Calculated properties

LAK on r2SCAN geometries predicts that a Ga atom (bonded to 4 O; 3.96 Å from the defect) at an O vacancy (charge +2; the missing O was bonded to 1 In, 1 Ga and 2 Zn; nearest metals Ga at 2.0 Å, Zn at 2.1 Å, Zn at 2.2 Å, In at 2.4 Å and Ga at 3.5 Å) in amorphous InGaZnO4 (remark: such values missed their lab check; a learned potential made the glass) has a C_Q(⁷¹Ga) of -13.2 MHz.